First-principles data

| Compound | Symmetry | Method | Result |
|---|---|---|---|
| Al$_2$CaBa$_2$Ge$_2$ | #71 | DFT (r2SCAN) | mean Bader charge on barium atoms 1.11 e; mean Bader charge on calcium atoms 1.40 e; mean Bader charge on germanium atoms -2.19 e |
| K2NiF4-type ZnRb$_2$F$_4$ | #139 | DFT (r2SCAN) | average volume per atom 16.7 A^3/atom |
| IrAl$_2$In$_2$Ba$_5$O$_{13}$Cl | #194 | r2SCAN shifted to the HSE06 gap | calculated blueshift of the absorption onset from the bandgap 0.09 eV; direct optical absorption onset E$_{onset}$ at 10 μm⁻¹ 3.01 eV; α$_{dir}$(589 nm) 0.00 per μm; limiting efficiency of a 0.5-micrometre-thick solar cell based on the direct absorption spectrum 16.5 % |
| CuHfSi | #129 | DFT (r2SCAN) | bulk modulus B 163 GPa |